DFT results

r²SCAN predicts that an O atom (bonded to 3 In and 1 Zn; 2.60 Å from the defect) at interstitial H (charge -1; as H on metal; nearest metals Zn at 1.7 Å, Zn at 1.9 Å, In at 2.2 Å, Ga at 2.7 Å and Ga at 3.1 Å) in amorphous InGaZnO4 generated with a cooling rate of 3 K/ps (remark: not checked against measurements; a learned potential made the glass; usually not the lowest form at this charge; includes a lasting rearrangement of the glass; without the cell's charged background, about 0.2 eV higher per unit of positive charge; with the core hole its sign may differ) has an initial-state O 1s core-level binding energy shift relative to the O average in the defect-free film of 0.39 eV and an O 1s binding energy shift in the initial-state approximation, relative to the same atom without the defect of -0.16 eV.